Computed values

1. NbVInC [P-3m1]: r2SCAN+D3(BJ) ΔEf -0.5 eV atom⁻¹
2. Ta₃ZrW₂ [P4/mmm, No. 123], uniaxial strain ∥ [001]: +1%: hybrid DFT (HSE06) lowest zone-center optical phonon frequency (negative if imaginary) 49.40 1/cm
3. CaMgZn₂Ga [I-4m2, No. 119]: r2SCAN+D4 mean atomic volume 20 Å3/atom
4. InAl₂As₂Sb [P3m1, No. 156]: DFT-PBEsol (remark: without LO-TO splitting) highest Γ-point phonon frequency 357 1/cm
5. Mo2TaNbC4 [Pmm2]: MACE-MPA-0 (machine-learned potential) mean atomic volume 11 Å3/atom
6. Ti₃AlB₄ [Pmmm, No. 47]: DFT (LDA) electronic DOS in a window of about ±0.2 eV centered on the Fermi energy 0.397 states/eV per atom
7. CuAuAl₂S₄ [I-4, No. 82]: WC (remark: doubtful: it includes the strain energy of another functional's geometry) ΔH_mix relative to CuAlS₂ (I-42d) and AuAlS₂ (I-42d) 2.444 meV/atom
8. Mn₄S₃Te [Cm, No. 8], at the lattice parameters of Cd₄S₃Te: vdW-DF-cx maximum local spin moment 4.800 μ_B
9. InS [Pnnm], -0.5% biaxial strain in the (001) plane: DFT-PBEsol strain energy 0.345 meV/atom, mean in-plane stress (negative in compression) -0.484 GPa
10. Ti₃Ta₂Zn [Cmmm, No. 65]: hybrid DFT (HSE06) calculated bandgap energy 0.0 eV
11. Cd₂Mg₂S₃Se [Pmm2, No. 25]: GW (G₀W₀@r2SCAN) calculated bandgap energy 3.2 eV
12. antiperovskite Mg₃NSb, P = 2 GPa: DFT-PBEsol (remark: without LO-TO splitting) highest Γ-point phonon frequency 476 1/cm